{"formula": "free-standing α-Ga₂O₃ in the corundum structure (R3̄c, (112̄0) slab, thickness = 10 cation layers)", "case": "indexed with a = 5.0 Å, b = 5.0 Å, c = 13.4 Å, no adsorbates", "xc": "r²SCAN+rVV10", "remark": "not checked against measurements; the k-mesh can miss a band edge", "electron affinity (from the bulk band edge, mean of both faces) [eV]": 4.84}
{"formula": "SiH₃Cl* → SiH₃* + Cl* on δ-Ni₂Si(100) (b < a < c), Ni-terminated, 13.4 Si nm⁻² precoverage", "case": "surface cell area 1.05 nm²", "xc": "rev-vdW-DF2", "remark": "not checked against measurements; the surface itself rearranges", "reaction energy (each species adsorbed separately) [eV]": -1.36}
{"formula": "Si(111), with one H on each top Si atom, after adsorbing 10.4 H per nm²", "case": "reaction 1/2 H2(g) → H(surface), 1.15 nm² cell", "xc": "rev-vdW-DF2//r²SCAN+rVV10", "remark": "r2SCAN+rVV10 missed its lab check on metals; a rebuilt layer, which a real surface needn't reach", "mean reaction energy (from 6.9 per nm² up to this coverage) [eV]": 0.10}
{"formula": "amorphous InGaZnO₄ generated with a cooling rate of 3 K/ps", "case": "Zn atom (with a share of the trapped electrons; neighbours O at 2.06 and 2.08 Å; nearest metal Zn at 2.53 Å; 1.34 Å from the defect) at an O vacancy with one H 3.4 Å away (charge -1; as H on metal; the missing O was bonded to 2 Ga and 2 Zn; the metals nearest to the vacant site are Zn at 1.3 Å, Zn at 1.6 Å, Ga at 2.3 Å, In at 2.8 Å and Ga at 3.2 Å)", "xc": "r²SCAN", "remark": "a learned potential made the glass; it may ionize in a larger cell; metals trap two of the electrons, and in HSE06 such forms are almost never as stable as charge +1", "gain of s electrons in the atom's sphere (relative to the same atom without the defect)": 0.13}
{"formula": "bixbyite In₂O₃", "sg": "No. 206", "case": "pair made of Zn substituting for In and Ti substituting for In (Zn_In–Ti_In), charge +1, spin 1/2, on the In site with 6 O at a mean 2.19 Å and the In site with 6 O at a mean 2.19 Å, about C1 symmetry, nucleus: In with 6 O at 2.12 to 2.26 Å, 2.26 Å from the atom with the most spin", "xc": "PBEsol on HSE06 geometries", "remark": "a lower, rearranged state exists", "quadrupole coupling eQVzz/h of ¹¹⁵In [MHz]": 144, "net spin on the atom (in its Voronoi cell) [electrons]": -0.004}
{"formula": "interstitial O near SiO₂ on Si-strained Si₀.₇₅Ge₀.₂₅(110)", "case": "1.8 Å into the Si0.75Ge0.25 from interface 1, bonded to 2 Si at charge 0, bonded to 2 Si at charge -2, Fermi level at the VBM of Si0.75Ge0.25, against O2 molecules", "xc": "HISS", "remark": "one site in one model; not checked against measurements", "formation energy (charge 0) [eV]": -3.31, "formation energy (charge -1) [eV]": -0.43, "formation energy (charge -2) [eV]": 1.27}
{"formula": "a-SiO₂ with 4.1 surface OH sites per nm²", "case": "gain peak (mostly the bend of OH bonded to Si) in the infrared difference spectrum (after less before, reacting groups only, field normal to the surface, 20 cm-1 line width) of the step O-H* + SiMe3(OEt) → O-SiMe2(OEt)* + CH4, cell area 1.5 nm²", "xc": "r²SCAN+rVV10", "remark": "not checked against measurements; one small patch, and a learned potential made the glass; the product may have lower forms", "infrared intensity gained (per cell, as that of one line of the same height) [km/mol]": 53}
{"formula": "wurtzite GaN", "case": "pair made of interstitial F and Sc substituting for Ga (Fᵢ–Sc_Ga), charge 0, spin 1/2, about Cs symmetry, nucleus: Sc with 1 F at 1.94 Å and 4 N at 2.04 to 2.46 Å, part of the defect, 3.12 Å from the atom with the most spin", "xc": "DD-PBE0 on HSE06 geometries", "remark": "this charge is never the stable one", "net spin on the atom (in its Voronoi cell) [electrons]": -0.001}